{"compound": "CsTaS3", "space_group": "Cmc21", "method": "G₀W₀@r2SCAN (with r2SCAN's spin-orbit coupling added)", "calculated direct QP gap (G₀W₀+SOC) [eV]": 1.68, "calculated ΔEg (direct minus fundamental, SOC-corrected G0W0) [eV]": 0.00}
{"compound": "TeS4O14", "space_group": "P2_1/c, #14", "method": "G₀W₀@r2SCAN (with r2SCAN's spin-orbit coupling added)", "calculated direct QP gap (G₀W₀+SOC) [eV]": 6.49, "calculated ΔEg (direct minus fundamental, SOC-corrected G0W0) [eV]": 0.03}
{"compound": "Sn4Se7", "space_group": "C2, #5", "method": "G₀W₀@r2SCAN (with r2SCAN's spin-orbit coupling added)", "calculated direct QP gap (G₀W₀+SOC) [eV]": 1.18, "calculated ΔEg (direct minus fundamental, SOC-corrected G0W0) [eV]": 0.20}
{"compound": "NaSi2N3", "space_group": "Cmc2_1, #36", "method": "G₀W₀@r2SCAN", "calculated direct QP gap (G₀W₀+SOC) [eV]": 6.65, "calculated ΔEg (direct minus fundamental, SOC-corrected G0W0) [eV]": 0.08}
{"compound": "LiSc4AlSe8", "space_group": "F-43m", "method": "G₀W₀@r2SCAN (with r2SCAN's spin-orbit coupling added)", "calculated direct QP gap (G₀W₀+SOC) [eV]": 1.95, "calculated ΔEg (direct minus fundamental, SOC-corrected G0W0) [eV]": 0.00}
{"compound": "wurtzite BN", "method": "G₀W₀@r2SCAN", "calculated direct QP gap (G₀W₀+SOC) [eV]": 10.97, "calculated ΔEg (direct minus fundamental, SOC-corrected G0W0) [eV]": 3.62}
{"compound": "Bi4O7", "space_group": "P-1", "method": "G₀W₀@r2SCAN (with r2SCAN's spin-orbit coupling added)", "calculated direct QP gap (G₀W₀+SOC) [eV]": 2.50, "calculated ΔEg (direct minus fundamental, SOC-corrected G0W0) [eV]": 0.15}
{"compound": "BeGeO3", "space_group": "Cmcm, #63", "method": "G₀W₀@r2SCAN (with r2SCAN's spin-orbit coupling added)", "calculated direct QP gap (G₀W₀+SOC) [eV]": 5.54, "calculated ΔEg (direct minus fundamental, SOC-corrected G0W0) [eV]": 0.09}